DFT results

monoclinic CuSb2F8 (#12) | HSE06 | magnitude of the largest Cu magnetic moment within atomic spheres: 0.81 Bohr magnetons
triclinic potassium silver zirconium fluoride (KAg2ZrF8) (#2) | HSE06 | magnitude of the largest Ag magnetic moment within atomic spheres: 0.30 Bohr magnetons | magnitude of the largest F magnetic moment within atomic spheres: 0.17 Bohr magnetons